* reaction SiH3N(CH3)2* → N(CH3)2* + SiH3* on Si-terminated NiSi2(111) precovered with 3.5 N(CH3)2 per nm², 1.15 nm² surface supercell: optB88-vdW//rev-vdW-DF2 (remark: the same calculation in rev-vdW-DF2 missed its lab check on clean surfaces' barriers; the layer rearranges into a higher form than its reference, and a lower one may exist; it binds differently on the clean surface; the clean surface's value is doubtful) coverage-induced shift of the transition-state energy from its clean-surface value, both relative to the gas phase 1.44 eV
* reaction SiH3CH3* → CH3* + SiH3* on Ni/Si-terminated NiSi(111) precovered with 1.9 dmap per nm², 1.54 nm² cell, dmap: 1-dimethylamino-2-propoxide: rev-vdW-DF2 (remark: this method missed its lab check on clean surfaces' barriers; the layer has a lower arrangement that the search missed; a lower path, on which other bonds change too, may exist; the clean surface was searched harder than the layer; the clean surface's cell may differ in width) coverage-induced shift of the transition-state energy from its clean-surface value, both relative to the gas phase 0.53 eV